{"compound": "CaCuH6Sr", "space_group": "F-43m", "method": "DFT (r2SCAN)", "crystallographic density D_x [g/cc]": 3.45, "E_coh [eV atom⁻¹]": 2.76, "electronic DOS g(E_F) [per eV per atom]": 0.317}
{"compound": "Cr5Fe3O12", "space_group": "R3", "method": "DFT (r2SCAN)", "crystallographic density D_x [g/cc]": 5.26, "E_compound − E_competing phases [meV/atom]": 23, "E_coh [eV atom⁻¹]": 5.41}
{"compound": "CdCrF5Na", "space_group": "Pmmm", "method": "r²SCAN+U", "crystallographic density D_x [g/cc]": 3.25, "E_compound − E_competing phases [meV/atom]": 240}
{"compound": "Ba2Bi2O5", "space_group": "P21/c", "method": "DFT (r2SCAN)", "crystallographic density D_x [g/cc]": 7.56, "E_coh [eV atom⁻¹]": 4.63}
{"compound": "cubic CsSnBr3", "space_group": "Pm-3m", "method": "r²SCAN+rVV10", "crystallographic density D_x [g/cc]": 4.24, "E_compound − E_competing phases [meV/atom]": 6, "E_coh [eV atom⁻¹]": 3.09}
{"compound": "Cu2Ga4Te7", "space_group": "C2", "experiment": "Cu2Ga4Te7 (sphalerite, F-43m): density = 5.93 g/cm³ (X-ray)", "method": "DFT (r2SCAN)", "crystallographic density D_x [g/cc]": 5.71, "E_compound − E_competing phases [meV/atom]": -3, "E_coh [eV atom⁻¹]": 3.07}
{"compound": "Sr2Sb2O2S3", "space_group": "C2/m", "method": "DFT (r2SCAN)", "crystallographic density D_x [g/cc]": 4.58, "E_compound − E_competing phases [meV/atom]": 14, "E_coh [eV atom⁻¹]": 4.29}
{"compound": "B2O6PbSn", "space_group": "R-3", "method": "r²SCAN+U", "crystallographic density D_x [g/cc]": 6.08, "E_compound − E_competing phases [meV/atom]": -2}
{"compound": "Al2IrZn", "space_group": "P42/mnm", "method": "DFT (r2SCAN)", "crystallographic density D_x [g/cc]": 7.50, "E_coh [eV atom⁻¹]": 4.56, "electronic DOS g(E_F) [per eV per atom]": 0.041}
{"compound": "MnO6PbTe", "space_group": "P312", "experiment": "MnO6PbTe (kuranakhite, orthorhombic): density = 6.66 g/cm³ (X-ray density)", "method": "r²SCAN+rVV10", "crystallographic density D_x [g/cc]": 6.67, "E_compound − E_competing phases [meV/atom]": -32, "E_coh [eV atom⁻¹]": 4.47}
{"compound": "B2CoHf3", "space_group": "Amm2", "method": "DFT (r2SCAN)", "crystallographic density D_x [g/cc]": 12.18, "E_compound − E_competing phases [meV/atom]": 82, "E_coh [eV atom⁻¹]": 6.62, "electronic DOS g(E_F) [per eV per atom]": 0.54}
{"compound": "LaPtH3", "space_group": "P-6m2", "method": "DFT (r2SCAN)", "crystallographic density D_x [g/cc]": 8.13, "E_compound − E_competing phases [meV/atom]": 124, "E_coh [eV atom⁻¹]": 3.90}
{"compound": "CaLa2O6Zr", "space_group": "Ibca", "method": "DFT (r2SCAN)", "crystallographic density D_x [g/cc]": 5.23, "E_compound − E_competing phases [meV/atom]": 78, "E_coh [eV atom⁻¹]": 6.85}
{"compound": "monoclinic NaSbS2", "space_group": "C2/c", "experiment": "NaSbS2 (β, NaCl type, high-temperature modification, Fm-3m): density = 3.54 g/cm³ (directly measured, not X-ray density)", "method": "DFT (r2SCAN)", "crystallographic density D_x [g/cc]": 3.55, "E_compound − E_competing phases [meV/atom]": -59}
{"compound": "GeMgPd3Sr", "space_group": "P-6m2", "method": "DFT (r2SCAN)", "crystallographic density D_x [g/cc]": 7.31, "E_coh [eV atom⁻¹]": 3.96, "electronic DOS g(E_F) [per eV per atom]": 0.30}
{"compound": "F5Fr2OTa", "space_group": "I4mm", "method": "r²SCAN+rVV10", "crystallographic density D_x [g/cc]": 6.20, "E_compound − E_competing phases [meV/atom]": 2}